DFT results

## Ag-Cu-Sn compound Ag₂CuSn (P2₁/m, no. 11), +1% axial strain in the [001] direction
DFT (PBEsol) results
density of states within about 0.2 eV of the Fermi level: 0.248 states/eV per atom
energy relative to the unstrained cell: 0.215 meV/atom
uniaxial stress, positive in tension: 0.395 GPa

## BaGeAs₂ (P3m1, no. 156)
DFT (PBE) results
remark: doubtful
density of states within about 0.2 eV of the Fermi level: 0.522 states/eV per atom